DFT results

When monoclinic Ti3Mo2C5 (C2/m, no. 12) is calculated with LDA, the N(E) within ~0.4 eV of EF is 0.386 states/eV per atom. We ran r2SCAN+D3(BJ) on a (110)-oriented surface of cubic MgYAuCu (F-43m, no. 216) (4.7 Å thick layer) and found that its computed VBM–CBM gap is 0.00 eV. When a sheet of Pd2S3 (Pmmn) (2 layers) is calculated with r2SCAN+D3(BJ), the E_vac − E_CBM is 4.71 eV. We ran PET-MAD-S 1.6 (machine-learned potential) on a (110)-oriented surface of tetragonal TiNb2Mo3 (P4/mmm, no. 123) (9.0 Å thick layer) and found that its surface energy γ is 2.56 J/m2. When a neutral vacancy on the Hg sublattice (site 4 of 7) in triclinic CdHg7S3Te5 (P1, no. 1) (32-atom supercell) is calculated with r²SCAN, the average outward movement of the atoms coordinating the defect site is -0.184 Å and the largest displacement of a host atom is 0.359 Å. When a (11-20)-oriented surface of trigonal BaGeOsO6 (P312, no. 149) (10.3 Å thick layer) is calculated with r2SCAN+rVV10, the E_vac − E_CBM is 4.87 eV. We ran HSEsol on a neutral H interstitial in rhombohedral Hf4NbCN4 (R3m, no. 160) (30-atom supercell) and found that its N(E) within ~0.4 eV of EF is 0.256 states/eV per atom. When Zr6TeSe5 (P-62m) is calculated with PET-OMat-S (machine-learned potential), the Hill shear modulus is 74.82 GPa, the Young's modulus (Voigt–Reuss–Hill average) is 184.0 GPa, the highest Γ-point phonon frequency of the simulation cell is 223.0 cm^-1, the E_mix (ref. ZrTe and ZrSe, both P63/mmc) is 19.93 meV per atom, the Voigt-Reuss-Hill Poisson ratio ν_VRH is 0.230 and the speed of sound (longitudinal, polycrystalline) is 5.457 km/s.